Computed values

When As4 Ge1 Na2 Zn3 (#21) is calculated with PET-OMat-S (machine-learned potential) (remark: without LO-TO splitting), the ω_max(Γ) is 234 cm⁻¹. We ran PBEsol on YSc2InN4 (P2/m) (remark: without LO-TO splitting) and found that its ω_max(Γ) is 610 cm⁻¹. We ran MACE-MPA-0 (machine-learned potential) on MgCuAl4O8 (F-43m) (remark: without LO-TO splitting) and found that its ω_max(Γ) is 725 cm⁻¹. We ran PBEsol on ordered Sn0.4Si0.6 (#166) (on the lattice of Ge2Si3) (remark: without LO-TO splitting) and found that its ω_max(Γ) is 530 cm⁻¹.